Q: What does SCAN+rVV10 give for rhombohedral graphite (C) (under uniaxial strain of +2.4% in the [1-100] direction)?
A: The energy relative to the unstrained structure is 16.10 meV/atom and the uniaxial normal stress (compression negative) is 24.47 GPa.

Q: What does DFT (PBEsol) give for Ag5SbO4Se (P4/nmm, tetragonal)?
A: The near-Fermi-level density of states (DOS, window half-width ≈ 0.4 eV) is 0.120 states/eV per atom.

Task: estimate the DFT (r2SCAN) result for Ga5Sr5Si (P-6m2, hexagonal).
Answer: near-Fermi-level density of states (DOS, window half-width ≈ 0.4 eV) 0.324 states/eV per atom

Task: estimate the PET-OMat-S (machine-learned potential) result for EuPt5 (P6/mmm).
Answer: lowest zone-center optical phonon frequency (negative if imaginary) 44.31 cm^-1

Task: estimate the OFR2 result for Al7MgSr2 (P-4m2, tetragonal).
Answer: ΔE_f -0.3 eV/atom

Q: What does OFR2 give for TaWCo4Al2 (P4/mmm) (remark: doubtful)?
A: The volume is 13 Å^3/atom.

Q: What does hybrid DFT (HSE06) give for GaAs (P2/m, monoclinic)?
A: The computed band gap is 0.0 eV.
In the lab, GaAs (cubic, F-43m) shows a band gap of 1.42 eV (direct).

Q: What does DFT (r2SCAN) give for layered perovskite NiRb2F4 (parallel spin alignment)?
A: The magnetic moment per atom is 0.3 Bohr magnetons per atom.

Q: What does MACE-MPA-0 (machine-learned potential) give for ZnAu4Hf (C2/m, monoclinic) (remark: without LO-TO splitting)?
A: The highest optical phonon frequency at Γ is 155 cm^-1.

Task: estimate the DFT (r2SCAN) result for V2Co (I4/mcm).
Answer: mass density 7.171 g cm⁻³, mean NN distance 2.402 Å, a-axis lattice constant 5.629 Å, lattice parameter c 4.702 Å and average V-site bond length (15 nearest neighbors) 2.769 Å

Q: What does DFT (PBEsol) give for PdPt2La3Mg3 (P-62m, hexagonal) (-1% equibiaxial strain in (0001))?
A: The volume is 23 Å^3/atom.

Task: estimate the DFT (PBEsol) result for Mn2CoAl3 (P4/mmm) (-1.5% biaxial strain in the (001) plane).
Answer: lattice strain Δd/d_0 of the (001) planes 2.018 %